First-principles data

Calculations on a recoiling Si atom in silicon (No. 227) (PKA coordinated by 4 Si, 144-atom supercell, 0 K, recoil direction [0.33 0.32 1], 30° from the direction to a bonded neighbor, impact parameter 1.2 Å with the Si atom 2.0 Å ahead, single trajectory, PKA energy 24.8 eV) with HSE06 on r2SCAN geometries (remark: not checked against measurements) yield a potential energy over the perfect crystal's (at the trajectory's highest frame) of 22.43 eV.